At the PBEsol level, Pd6Pt2GeSi7 [Pm] shows an average distance from Pt to its 10 nearest neighbors of 2.665 Å and an average distance from Pd to its 10 nearest neighbors of 2.662 Å.
According to PBE0@PBE, the (001) facet of BiS2 (bismuth disulfide) [C2/m] (22.0 Å thick film) has a conduction band minimum below the vacuum level of 3.29 eV.
According to r2SCAN, neutral B in an interstitial position in LaAu [Cmcm] (La-rich chemical potentials, 24 atoms per supercell, biaxial ε_∥ = -0.5% in (001)) has a defect formation energy of 1.19 eV.
According to r2SCAN, the (010) facet of lautite (CuAsS) (5.6 Å thick film) has a conduction band minimum below the vacuum level of 3.89 eV.
According to PBEsol, La replacing Zr (4-fold site) in HfZr2TiO8 [I-4] (site fraction 1/8) (remark: doubtful) has a M_tot per cell of 0.303 μ_B and a maximum spin magnetic moment on a single atom of 0.016 μ_B.
According to PBE, a (100) surface slab of TiSi2 (titanium disilicide) (thickness: approx. 7 Å) has a near-Fermi-level density of states (DOS, window half-width ≈ 0.2 eV) of 0.629 states/eV per atom.
According to PBE, CsRbSe3 [Cmc21] has an E_form of -0.82 eV/atom.
At the PBEsol level, P replacing O in stishovite (silicon(IV) oxide) (site fraction 1/16) shows an a-axis lattice constant of 4.337 Å, a lattice parameter c of 2.735 Å, an average bond length at the dopant site (3 nearest neighbors) of 2.079 Å and a relative variation of the volume per atom of 8.887 %.